Within r2SCAN meta-GGA, trigonal Sr3Fe2PbO9 [P-3m1, trigonal] is found to have a volume per atom of 12.5 Å³ per atom.